Calculated properties

When a W(i) center in cubic ordered Ga0.75Al0.25P (P-43m, no. 215) (atomically ordered alloy) is calculated with G₀W₀@r²SCAN + r²SCAN relaxation energies (remark: a lower state may be missing; spin-orbit coupling matters here, and is left out; less sure for a partly filled d or f shell; not converged with the cell's size; not checked against measurements), the donor level (+/0) above E_v is 1.21 eV.

When an O atom (bonded to 3 In and 1 Zn at 2.05 to 2.22 Å) in amorphous In-Zn-O with In:Zn = 1:1 (pristine structure from quench run 6) is calculated with r²SCAN with semicore states (remark: such values missed their lab check; a learned potential made the glass; the sign means little, as η is near 1), the ¹⁷O quadrupole coupling C_Q (eQV_zz/h) is -3.03 MHz.